Calculated properties

r²SCAN+rVV10 predicts that Tl$_{3}$Ce$_{2}$CrSe$_{6}$ (C2/m, No. 12) has a states at the Fermi level per eV per atom of its element (Tl 6s) of 0.004, a states at the Fermi level per eV per atom of its element (Tl 6p) of 0.042, a states at the Fermi level per eV per atom of its element (Ce 5d) of 0.027, a states at the Fermi level per eV per atom of its element (Ce 4f) of 2.59, a states at the Fermi level per eV per atom of its element (Cr 3d) of 0.30 and a states at the Fermi level per eV per atom of its element (Se 4p) of 0.024.
r²SCAN+rVV10 gives TiSbS$_{4}$ (C2/m, No. 12) an absorption of a small sphere in water (400 to 700 nm) of 13 μm²/μm³ and an absorption of a small sphere in water (700 to 1350 nm) of 4.9 μm²/μm³.
HSE06 gives Hg$_{3}$GeTe$_{2}$F$_{6}$ (P-3m1, No. 164) a calculated band gap of 3.35 eV.
r2SCAN gives YIrZn (P-62m, No. 189) a states at the Fermi level of 0.44 per eV per atom.
r2SCAN predicts that Sc3Au2Sn3 (P-62m) has a permittivity at 633 nm (ε1) of -3.4 and a permittivity at 633 nm (ε2) of 21.
r²SCAN+rVV10 gives Tl2PaCl7 (C2/c) a mean Bader charge (Tl) of 0.80 e, a mean Bader charge (Pa) of 2.67 e and a mean Bader charge (Cl) of -0.61 e.
r²SCAN+rVV10 shifted to the HSE06 gap gives MgAu$_{2}$F$_{8}$ (C2/m, No. 12) a refractive index at 589 nm (perpendicular to the ab plane) of 1.52, a refractive index at 589 nm (along b) of 1.77 and a refractive index at 589 nm (along a) of 1.81.
r2SCAN gives HfTi$_{4}$Ru (C2/m, No. 12) a net magnetic moment of 0.00 μB per atom.
r²SCAN+rVV10 gives InHf$_{4}$Te$_{8}$ (R-3m, No. 166) a mean Bader basin volume (In) of 26.0 Å³, a mean Bader basin volume (Hf) of 15.1 Å³ and a mean Bader basin volume (Te) of 42.1 Å³.
r2SCAN predicts that Ca11Au4Sn9 (Cmmm) has a mean Bader charge (Ca) of 1.35 e, a mean Bader charge (Au) of -1.39 e and a mean Bader charge (Sn) of -1.04 e.
r2SCAN predicts that BaSrCa$_{2}$ (Cmcm, No. 63) has a volume of 52.0 Å³ per atom.
r2SCAN predicts that TlPbGaF$_{6}$ (P312, No. 149) has an electron density of states mass of 6.1 m_e, an effective density of conduction states at 300 K of 3.8e+20 per cm³, a distance to the next conduction band of 0.83 eV, a hole mass of 3.2 m_e, a hole density of states mass of 3.1 m_e and an effective density of valence states at 300 K of 1.4e+20 per cm³.